Calculated properties

Within r2SCAN+rVV10, the etch step (*N)2(*NH)SiF + HF(g) → (*N)(*NH)SiF2 + *NH (HF breaking the Si-N back bond (to *N)) on a-Si₃N₄ with 4.3 NH₂/nm² and 4.3 NH/nm² (reacting Si: initial d(Si-F) = 1.61 Å, d(Si-N) = 1.70, 1.78, 1.82 Å, 1.78 Å bond broken, 1.16 nm² supercell) (remark: one patch of a glass that a learned potential made; one site of one small amorphous model; the surface is metastable, as it has a lower form) is found to have a slab HOMO energy vs. vacuum before the reaction step of -4.75 eV and a slab conduction band minimum (CBM) including surface states, relative to vacuum, before reaction of -0.89 eV.